Computed values

crystal	space group	case	method	remark	result
K$_2$CdThTe$_3$S	Pm	-	DFT (PBEsol)	doubtful: the cell and its end members may not have kept one structure	energy of mixing from K2CdThTe4 and K2CdThS4 in the P2/m structure 13.78 meV/atom
Zn$_4$OS$_3$	P$\bar{4}$3m	-	DFT (PBEsol)	-	volume 17.2 Å³ per atom
Li$_6$OTe$_2$	Fm$\bar{3}$m	-	DFT (PBEsol)	-	volume 17.0 Å³ per atom
LaRu$_2$SiAs	I4mm	at 6 GPa	HISS+SOC	-	volume 17.1 Å³ per atom
AlScN$_2$	C2/m	+3% biaxial strain in the (100) plane	DFT (PBEsol)	doubtful	static dielectric constant 69.7
ScGa$_2$AlN$_4$	R$\bar{3}$m	-	HSE12	-	calculated band gap 3.08 eV
Al$_3$Rh$_2$	P$\bar{3}$m1	-	DFT (PBEsol)	-	volume 15.2 Å³ per atom
CaZn$_3$Al	I4mm	-	PET-OMat-S (machine-learned potential)	without LO-TO splitting	highest zone-center phonon frequency 284 cm⁻¹